compound, symmetry, system, functional, remark, result
Ag5Cu3, Pmm2, "Au substituting for Ag (next to 7 Ag and 6 Cu), 1 in 20", SG4, -, average DOS within approximately ±0.4 eV of the Fermi level 0.283 states/eV per atom
tetragonal Ti3Ta2NbRu6, P4mm, -, N12, -, average DOS within approximately ±0.4 eV of the Fermi level 1.112 states/eV per atom
Sc3Zn2In, P4/mmm, -, MGGAC, -, average DOS within approximately ±0.4 eV of the Fermi level 0.601 states/eV per atom
orthorhombic MnZn2N3, Cmc21, -, PBEsol, not the ground state, average DOS within approximately ±0.4 eV of the Fermi level 0.337 states/eV per atom; near-E_F spin polarization -20.83 %; maximum local spin moment 1.381 μB
hexagonal Y6ZnTe2, P-62m, "neutral Zn on the Te site (Zn_Te), 27-atom cell", SCAN+rVV10, -, average DOS within approximately ±0.4 eV of the Fermi level 1.213 states/eV per atom
In2Al2NAs3, Amm2, -, PBEsol, -, average DOS within approximately ±0.4 eV of the Fermi level 0.176 states/eV per atom
orthorhombic TiTa2Si6, C222, -, r²SCAN, -, average DOS within approximately ±0.4 eV of the Fermi level 0.253 states/eV per atom
Ni6Zn2C, P4/mmm, "P substituting for C, 1 in 4", r²SCAN, doubtful, average DOS within approximately ±0.4 eV of the Fermi level 0.632 states/eV per atom
Mg2Au4Sn, C2/m, "neutral Au vacancy (next to 8 Au and 6 Mg), 42-atom cell", r²SCAN, -, average DOS within approximately ±0.4 eV of the Fermi level 0.281 states/eV per atom
tetragonal Sr8Pd5Au, I-4, "neutral Au self-interstitial (Au_i), 28-atom cell", r²SCAN, -, average DOS within approximately ±0.4 eV of the Fermi level 0.445 states/eV per atom
cubic NbRu2Al, Fm-3m, "Li on the Nb site (Li_Nb), 25% Li", vdW-DF-cx, -, average DOS within approximately ±0.4 eV of the Fermi level 0.636 states/eV per atom
monoclinic TaWMo2N4, C2, -, r²SCAN, -, average DOS within approximately ±0.4 eV of the Fermi level 0.503 states/eV per atom
hexagonal WAl5, P6322, "Ru on the Al site (Ru_Al) (site 1 of 3), 1 in 40", HSE12s, -, average DOS within approximately ±0.4 eV of the Fermi level 0.249 states/eV per atom
monoclinic Au4Cu3Zn, C2/m, -, BEEF-vdW, -, average DOS within approximately ±0.4 eV of the Fermi level 0.294 states/eV per atom
rhombohedral Ti4W4C5, R3m, "Hf on the Ti site (Hf_Ti) (3-fold site), 1 in 8", HSE06, -, average DOS within approximately ±0.4 eV of the Fermi level 0.336 states/eV per atom
δ-Al3Ni2, -, "Pb on the Al site (Pb_Al) (11-fold site), 1 in 18", HISS, -, average DOS within approximately ±0.4 eV of the Fermi level 0.199 states/eV per atom
orthorhombic SnPtS2Te2, Imm2, -, PBEsol, -, average DOS within approximately ±0.4 eV of the Fermi level 0.283 states/eV per atom
tetragonal Y3ScIr4, P4/mmm, -, HSE12s, -, average DOS within approximately ±0.4 eV of the Fermi level 0.263 states/eV per atom
cubic MgIrRhAl, F-43m, "neutral Al on the Ir site (Al_Ir), 32-atom cell", rev-vdW-DF2, -, average DOS within approximately ±0.4 eV of the Fermi level 0.229 states/eV per atom
hexagonal YCu3Al2, P6/mmm, "neutral Al on the Cu site (Al_Cu), 54-atom cell", r²SCAN, -, average DOS within approximately ±0.4 eV of the Fermi level 0.390 states/eV per atom
tetragonal Ca5Mg4Y, P4/mmm, -, PBEsol, -, average DOS within approximately ±0.4 eV of the Fermi level 1.090 states/eV per atom
monoclinic CuGe2As3, Cm, "S on the As site (S_As) (next to 2 Cu and 2 Ge), 1 in 15", LDA, -, average DOS within approximately ±0.4 eV of the Fermi level 0.181 states/eV per atom
δ-AuSn, P63/mmc, "Y on the Sn site (Y_Sn), 25% Y", PBEsol, -, average DOS within approximately ±0.4 eV of the Fermi level 0.431 states/eV per atom
tetragonal La2IrPt3Si4, P-4m2, "Pd on the Pt site (Pd_Pt) (4-fold site), 1 in 12", r2SCAN+rVV10, -, average DOS within approximately ±0.4 eV of the Fermi level 0.453 states/eV per atom